Crystal & Symmetry & System & Theory & Remark & ⁷⁵As isotropic hyperfine coupling constant a_iso [MHz] & ⁷⁵As anisotropic HFCC (A∥ − A_iso)/2 [MHz] \\
\hline
zinc-blende GaAs & F-43m & Si on As's site next to a vacancy of As, charge -1, spin 1/2, about C1 symmetry, nucleus: As with 4 Ga at 2.44 to 2.48 Å, 2.48 Å from the atom with the most spin & r²SCAN on HSE06 geometries & this charge is never the stable one; the isotropic part lacks core polarization; in a test radical the isotropic part was over 25% off the all-electron value & 121 & 18.1 \\